Computed values

| Crystal | System | Theory | Remark | Standard deviation over atoms of the initial-state Zn 1s shift [eV] | Lowest initial-state Zn 1s binding-energy shift (relative to their mean) [eV] | Highest initial-state Zn 1s binding-energy shift (relative to their mean) [eV] |
|---|---|---|---|---|---|---|
| a-In–Ga–Zn–O with cation ratio In:Ga:Zn = 1:1:2 | 36 Zn atoms, defect-free, quenched sample 7 | r²SCAN | not checked against measurements; a learned potential made the glass | 0.25 | -0.47 | 0.69 |